Computed values

| compound | case | method | remark | electron affinity [eV] |
|---|---|---|---|---|
| CoC<sub>4</sub>N<sub>2</sub>H<sub>4</sub>Cl<sub>2</sub> | neutral carbon-on-chlorine antisite (C<sub>Cl</sub>) in a sheet, 26-atom host supercell | TASK | doubtful | 3.53 |